Simulation summary

| Formula | Case | Theory | Remark | Result |
|---|---|---|---|---|
| amorphous HfO₂ surface with F at an areal density of 6.7 atoms/nm² | C atom (bonded to O and Mo; one of 6 alike) of intact adsorbed Mo(CO)6, adsorbed at an areal density of 0.84/nm² | r2SCAN ΔSCF on r2SCAN+rVV10 geometries | not checked against measurements; one small patch, and a learned potential made the glass; the surface is metastable, as it has a lower form | C 1s XPS chemical shift vs. C bonded to O and Mo in gaseous molybdenum hexacarbonyl -0.02 eV; initial-state part of the C 1s shift (relative to C bonded to O and Mo in gaseous hexacarbonylmolybdenum) 0.77 eV; final-state (screening) part of the C 1s shift (relative to C bonded to O and Mo in gaseous hexacarbonylmolybdenum) -0.79 eV |
| model 2 of the polar SiO₂/4H-SiC interfaces | C atom (bonded to 1 C at 1.68 Å and 4 Si at 1.79 to 1.92 Å; 2.0 Å from the defect's centre; 1.5 Å into the 4H-SiC from the interface at the Si face (0001) of 4H-SiC) at a C dangling bond (backed by three Si, a C adatom over a second-layer C) with added H (charge +2; 0.5 Å into the amorphous SiO2 from the interface at the Si face (0001) of 4H-SiC) in a stack | HSE06 ΔSCF | atoms' shifts narrowly missed their lab check; one small model of the interface; the defect has rebonded away from its first site | ΔEB(C 1s) relative to the mean EB inside the 4H-SiC without the defect 2.08 eV |
| bare Pt(111) | C atom (bonded to 3 H and N; one of 8 alike) of intact adsorbed Hf(NMe2)4, coverage 0.94 per nm² | RPBE ΔSCF on r2SCAN+rVV10 geometries | not checked against measurements | core-level C 1s binding-energy shift (relative to C bonded to 3 H and N in gaseous Hf(NMe2)4, a mean over 8 such atoms, after adding the adsorbate-free surface's work function) -0.71 eV |
| α-cristobalite SiO₂(101) surface with 4.9 single silanol groups per nm² | C atom (in C10H26MoN3O; bonded to 3 H and C; one of 6 alike) of the adsorbed product of the step O-Mo(NtBu)2(NMe2)* + H2O → O-Mo(NtBu)(NHtBu)(NMe2)(OH)* (earlier: Mo(NtBu)2(NMe2)2 binds at O-H and loses NMe2 as HNMe2), adsorbed at an areal density of 0.61/nm² | r2SCAN ΔSCF on r2SCAN+rVV10 geometries | not checked against measurements; the product may have lower forms | core-level C 1s binding-energy shift (relative to C bonded to 3 H and C in gaseous Mo(NtBu)2(NMe2)2) 0.61 eV; initial-state part of the C 1s shift (relative to C bonded to 3 H and C in gaseous Mo(NtBu)2(NMe2)2) 0.96 eV; final-state (screening) part of the C 1s shift (relative to C bonded to 3 H and C in gaseous Mo(NtBu)2(NMe2)2) -0.35 eV |
| bare C54-phase TiSi₂(001) | C atom (bonded to 3 H and N) of intact adsorbed MeNH2, adsorbed at an areal density of 0.64/nm² | RPBE ΔSCF on r2SCAN+rVV10 geometries | not checked against measurements; the thin slab distorts; the surface is metastable, as it has a lower form | core-level C 1s binding-energy shift (relative to C bonded to 3 H and N in gaseous MeNH2, after adding the adsorbate-free surface's work function) -1.31 eV |
| bare InP(110) | C atom (in C2H6In; bonded to 3 H and In; C-In 2.23 Å) of reacted InMe3 (split into C2H6In (on In and P) and CH3 (on P)), coverage 0.68 per nm² | r2SCAN ΔSCF on r2SCAN+rVV10 geometries | not checked against measurements; other products may be lower | chemical shift ΔEb of the C 1s core level relative to C with 3 H and one In as bonded neighbours in an isolated In(CH3)3 molecule -1.16 eV; initial-state term of the C 1s BE shift, ref. C bonded to 3 H and In in gaseous InMe3 0.85 eV; screening contribution to the C 1s binding-energy shift relative to C bonded to 3 H and In in trimethylindium vapour -2.01 eV |
| bare Si(100) in the p(2×2) buckled-dimer reconstruction | C atom (in C5H5; bonded to H and 2 C; C-C 1.36 to 1.47 Å; one of 2 alike) of the adsorbed product of the step MgCp2 → Mg(C5H5)* + C5H5*, adsorbed at an areal density of 0.85/nm² | r2SCAN ΔSCF on r2SCAN+rVV10 geometries | not checked against measurements; the product may have lower forms; less sure, as electrons probably drifted into a level that the hole pulls down | C 1s core-level shift with respect to C bound to H, 2 C and Mg in gas-phase magnesocene -0.35 eV; ΔEFS(C 1s) relative to C bonded to H, 2 C and Mg in gaseous Mg(C5H5)2 -2.05 eV |
| amorphous Al₂O₃ surface with OH at an areal density of 7.2 nm⁻² | C atom (bonded to 3 H and N; one of 4 alike) of intact adsorbed Mo(NtBu)2(NMe2)2, adsorbed at an areal density of 0.45/nm² | PBEsol ΔSCF on r2SCAN+rVV10 geometries | not checked against measurements; one small patch, and a learned potential made the glass; the surface is metastable, as it has a lower form; at best metastable, as a reacted form is lower; a bond of the surface opens | C 1s core-level shift (CLS) vs. C bonded to 3 H and N in gas-phase Mo(NtBu)2(NMe2)2 -0.14 eV |